Simulation summary

With LAK, we obtain for Y2O2Se (P-3m1) (+2% uniaxial strain along [0001], other dimensions held) a mean electron mass of 0.67 m_e. With rev-vdW-DF2, we obtain for H8In2Mg (P-3m1) a mean electron mass of 0.59 m_e. With r²SCAN, we obtain for Hf2O6Th (P-31m) (remark: doubtful: two programs disagree under PBEsol) a mean electron mass of 1.68 m_e. With PBE, we obtain for CdLi2O4Si (C2/m) ((001) in-plane biaxial strain of -2.4%) a mean electron mass of 0.45 m_e. With r2SCAN+D3(BJ), we obtain for As5O12P3 (P1) a mean electron mass of 1.12 m_e. With r2SCAN+D3(BJ), we obtain for ordered In0.75Ga0.25Te (P3m1) ((0001) in-plane biaxial strain of -2%) a mean electron mass of 0.37 m_e. With PBEsol, we obtain for BaClF (P4/nmm) (+2.25% (001) biaxial strain, out-of-plane dimension fixed) a mean electron mass of 0.56 m_e. With PBEsol, we obtain for O6ScSn2Ta (Pmm2) a mean electron mass of 0.33 m_e. Calculations on BaPbHf2O6 (Pmm2) (+2.4% uniaxial strain along [001], other dimensions held) with SCAN yield a mean electron mass of 0.99 m_e. Calculations on ordered Sn0.75Si0.25C (P-43m) with LDA yield a mean electron mass of 0.47 m_e. With RPBE, we obtain for Sn3Ge3N8 (C2) (+1% uniaxial strain along [100], other dimensions held) a mean electron mass of 0.12 m_e. With WC, we obtain for HfO6Pb2Zr (P4/mmm) (remark: doubtful) a mean electron mass of 0.27 m_e. With RPBE, we obtain for Al5InP6 (P3m1) a mean electron mass of 0.36 m_e. With PBEsol, we obtain for RbSbF6 (R-3) (+2.4% biaxial strain in the (10-10) plane) a mean electron mass of 0.87 m_e. With LDA, we obtain for AlO3Sc (R-3) a mean electron mass of 2.49 m_e. With PBEsol, we obtain for orthorhombic La2O5Ti a mean electron mass of 2.07 m_e. Calculations on GeO8Si2Sn (C2) with r²SCAN yield a mean electron mass of 0.59 m_e. Calculations on HfPtS4 (P2/m) with LDA (VWN) yield a mean electron mass of 0.43 m_e. With PBEsol, we obtain for KAlZr2O6 (Amm2) a mean electron mass of 0.63 m_e. Calculations on HfZrGe2O8 (I-4) (+1.5% biaxial strain in the (001) plane) with PBE yield a mean electron mass of 0.87 m_e. Calculations on La4Y2O9 (C2/m) with PBE (remark: doubtful) yield a mean electron mass of 1.64 m_e. Calculations on a two-dimensional (2D) nanosheet of MoSSe3Te2W2 with PBE yield a mean electron mass of 0.54 m_e. Calculations on ScY2AlN4 (P-42m) with PBEsol yield a mean electron mass of 0.33 m_e. With PBEsol, we obtain for Al2BN3 (P63mc) (at 8 GPa) a mean electron mass of 0.50 m_e. Calculations on a sheet of InGaS2 (-1% biaxial strain in its plane) with PBEsol yield a mean electron mass of 0.22 m_e. With PBE, we obtain for a sheet of Hf2SnS3Se3 (-3% biaxial strain in its plane) a mean electron mass of 0.33 m_e. With GLLB-SC, we obtain for Li2NbO6Ta (R3) ((0001) in-plane biaxial strain of +1%) (remark: doubtful) a mean electron mass of 1.80 m_e. With PBE, we obtain for Cd2PbSSe2 (I-4m2) a mean electron mass of 0.27 m_e. Calculations on beta-O7V2Zn2 (C2/m) (uniaxial [100] strain of -3.6%, laterally clamped) with r²SCAN yield a mean electron mass of 1.48 m_e. With LDA, we obtain for BeO4Se (I-4) (lattice fixed to that of BeSO4) a mean electron mass of 0.72 m_e. With optB88-vdW, we obtain for Cd3S5SeZn3 (Cm) ((001) in-plane biaxial strain of -0.5%) a mean electron mass of 0.14 m_e. With rev-vdW-DF2, we obtain for Sn2SSe (Amm2) a mean electron mass of 0.19 m_e.